DFT results

With r2SCAN, we obtain for Al impurity at the Sigma 11 (113) symmetric tilt boundary about [1-10] in fcc Rh (solute at its minimum-energy site, area per solute 0.84 nm²) a shortest Al-Rh distance from the solute of 2.49 Å, a Bader charge of the Al solute of 2.09 e and a Voronoi volume of the Al solute of 13.9 Å³.